First-principles data

We ran r²SCAN on MgAu₃Zn₃ intermetallic [R-3] and found that its unscreened Drude plasma energy is 5.35 eV, its smallest principal value of unscreened ħω_p is 5.13 eV, its −ε1/ε2 at 633 nm is 0.53, its solar absorptance of an opaque sample is 30 %, its luminous transmittance T_lum for a 10 nm thin film is 18 % and its width of the hyperbolic frequency range is 0.00 eV.
When Y₆GaAl₅ intermetallic [Cmmm] is calculated with r²SCAN, the unscreened Drude plasma energy is 3.74 eV, the lowest plasmon energy ħω_pl is 13.71 eV, the −ε1/ε2 at 633 nm is 0.06, the solar absorptance of an opaque sample is 41 %, the luminous transmittance T_lum for a 10 nm thin film is 16 % and the width of the hyperbolic frequency range is 0.00 eV.
We ran r²SCAN on Zr₅Si₂As [I4/mcm] and found that its unscreened Drude plasma energy is 2.48 eV, its smallest principal value of unscreened ħω_p is 2.16 eV, its lowest plasmon energy ħω_pl is 17.74 eV, its solar absorptance of an opaque sample is 47 %, its luminous transmittance T_lum for a 10 nm thin film is 28 % and its width of the hyperbolic frequency range is 0.00 eV.
We ran r²SCAN on Pt2Te [C2/m] and found that its unscreened Drude plasma energy is 6.00 eV, its smallest principal value of unscreened ħω_p is 5.14 eV, its lowest plasmon energy ħω_pl is 11.37 eV, its −ε1/ε2 at 633 nm is 0.38, its solar absorptance of an opaque sample is 32 % and its luminous transmittance T_lum for a 10 nm thin film is 21 %.